DFT results

CuAu-ordered In0.5Ga0.5P (space group P-4m2, tetragonal); WC (remark: doubtful: it includes the strain energy of another functional's geometry); ΔH_mix relative to GaP (F-43m) and InP (F-43m) 24.02 meV/atom